Crystal & Space group & System & Functional & Remark & Result \\
\hline
HfO2 & Pca21 & Lu on Hf's site, net spin 1 μB at charge 0 and 0 μB at charge -1 & HISS & the same atoms are lower as another defect; such values missed their lab check & vertical emission energy if radiative (electron capture at charge 0) 4.52 eV; vertical photoionization energy (hole release from charge 0) 2.44 eV \\
diamond-cubic Ge & Fd$\bar{3}$m, no. 227 & copper substitutional (Cu$_\text{Ge}$), total magnetization (μB): 1 for q = 0, 2 for q = -1 & DD-r2SCAN & the spin is unsure; depends on the cell's size; such values missed their lab check & vertical emission energy if radiative (electron capture at charge 0) 0.53 eV; vertical photoionization energy (electron release from charge -1) 0.57 eV; vertical emission energy if radiative (hole capture at charge -1) 0.13 eV; vertical photoionization energy (hole release from charge 0) 0.18 eV \\
β-Si$_{3}$N$_{4}$ & - & osmium substituting for silicon (Os$_\text{Si}$), overall spin moment 1 μB when the defect charge is -1, 0 μB when it is -2, metastable arrangement when it is -1 & HSE06 hybrid DFT & one charge is never the lowest (negative U); the spin is unsure; such energies were too low in their lab check & vertical emission energy if radiative (electron capture at charge -1) 2.95 eV; vertical photoionization energy (electron release from charge -2) 4.52 eV; vertical emission energy if radiative (hole capture at charge -2) 1.24 eV; vertical photoionization energy (hole release from charge -1) 2.82 eV \\
wurtzite GaN & - & vacancy–indium complex (V$_\text{N}$–In$_\text{Ga}$), total magnetization (μB): 0 for q = +3, 1 for q = +2 & HSE06 hybrid DFT & such energies were too low in their lab check & vertical emission energy if radiative (electron capture at charge +3) 2.24 eV; vertical photoionization energy (hole release from charge +3) 0.97 eV \\
Si-I & - & niobium substitutional (Nb$_\text{Si}$), total magnetization (μB): 1 for q = 0, 2 for q = -1 & HSE06 hybrid DFT & such energies were too low in their lab check & vertical emission energy if radiative (electron capture at charge 0) 0.46 eV; vertical photoionization energy (electron release from charge -1) 0.53 eV; vertical emission energy if radiative (hole capture at charge -1) 0.61 eV; vertical photoionization energy (hole release from charge 0) 0.68 eV \\
beta-Ga$_{2}$O$_{3}$ & C2/m, no. 12 & carbon interstitial defect (C$_\text{i}$), overall spin moment 0 μB when the defect charge is 0, 1 μB when it is -1, metastable arrangement when it is 0 & HSE06 hybrid DFT & a lower electronic state was found; the host also self-traps holes; such energies were too low in their lab check & vertical emission energy if radiative (hole capture at charge -1) 1.90 eV \\
4H-SiC & P6$_{3}$mc, no. 186 & cobalt substituting for silicon (Co$_\text{Si}$), at a hexagonal (h) Si lattice site, total spin moment 0 μB in the +1 charge state and 1 μB in the 0 charge state & HISS & such values missed their lab check & vertical emission energy if radiative (electron capture at charge +1) 2.50 eV; vertical photoionization energy (electron release from charge 0) 3.15 eV; vertical emission energy if radiative (hole capture at charge 0) 0.53 eV; vertical photoionization energy (hole release from charge +1) 1.18 eV \\
monoclinic ZrO$_{2}$ & - & fluorine interstitial defect (F$_\text{i}$), overall spin moment 2 μB when the defect charge is +1, 1 μB when it is 0, metastable arrangement when it is +1 & HSE06 hybrid DFT & the same atoms are lower as another defect; such energies were too low in their lab check & vertical emission energy if radiative (electron capture at charge +1) 3.81 eV \\
zinc-blende SiGe & F-43m & B on Ge's site next to a vacancy of Si, an ordered alloy, net spin 0 μB at charge +1 and 1 μB at charge 0 & DD-r2SCAN & such values missed their lab check & vertical emission energy if radiative (electron capture at charge +1) 0.91 eV; vertical photoionization energy (hole release from charge +1) 0.19 eV \\
alpha-quartz SiO2 & P3221 & Ir on Si's site, net spin 2 μB at charge +1 and 3 μB at charge 0, in a metastable form at charge +1 & DD-r2SCAN & such values missed their lab check & vertical emission energy if radiative (electron capture at charge +1) 6.31 eV; vertical photoionization energy (electron release from charge 0) 9.00 eV; vertical emission energy if radiative (hole capture at charge 0) 1.58 eV; vertical photoionization energy (hole release from charge +1) 4.27 eV \\
sapphire (Al$_{2}$O$_{3}$) & - & antimony substituting for aluminum (Sb$_\text{Al}$), total magnetization (μB): 0 for q = +2, 1 for q = +1 & DD-r2SCAN & one charge is never the lowest (negative U); such values missed their lab check & vertical emission energy if radiative (electron capture at charge +2) 2.39 eV; vertical photoionization energy (electron release from charge +1) 6.61 eV; vertical emission energy if radiative (hole capture at charge +1) 3.54 eV; vertical photoionization energy (hole release from charge +2) 7.76 eV \\
w-AlN & - & silicon substituting for nitrogen (Si$_\text{N}$), total magnetization (μB): 1 for q = +4, 2 for q = +3 & r2SCAN meta-GGA & it has rearranged away from the named sites; one charge is never the lowest (negative U); a lower electronic state was found; an unsure charge correction; such energies were too low in their lab check & vertical emission energy if radiative (electron capture at charge +4) 2.48 eV; vertical photoionization energy (hole release from charge +4) 2.42 eV \\
cubic BAs & - & boron-site vacancy (V$_\text{B}$), total magnetization (μB): 2 for q = -1, 1 for q = -2 & HSE06 hybrid DFT & the spin is unsure; such energies were too low in their lab check & vertical emission energy if radiative (electron capture at charge -1) 0.55 eV; vertical photoionization energy (electron release from charge -2) 0.81 eV; vertical emission energy if radiative (hole capture at charge -2) 1.02 eV; vertical photoionization energy (hole release from charge -1) 1.28 eV \\
ZnGaInO$_{4}$ & P2/m, no. 10 & phosphorus substituting for oxygen (P$_\text{O}$), cation-ordered cell, O site with 2 Ga + 2 Zn neighbours and average bond length 2.03 Å, M = 1 μB at charge +2, M = 0 μB at charge +1 & HISS & one charge is never the lowest (negative U); such values missed their lab check & vertical emission energy if radiative (electron capture at charge +2) 1.13 eV; vertical photoionization energy (electron release from charge +1) 3.31 eV; vertical emission energy if radiative (hole capture at charge +1) 0.73 eV; vertical photoionization energy (hole release from charge +2) 2.92 eV \\